First-principles data

- gas-phase protolysis Ir(EtCp)(CO)2 + CH3OH → Ir(CH3O)(CO)2 + EtCpH, EtCpH: 1-ethylcyclopentadiene: ωB97X-D3(BJ) Ir–C bond distance (reacting bond, first reactant) 2.23 Å, MBO of the reacting Ir–C bond in reactant 1 1.79, Hirshfeld charge of Ir in the first reactant 0.04 e, second reactant's reacting H–O bond length 0.96 Å, Mayer bond order of the reacting H-O bond in the second reactant 0.98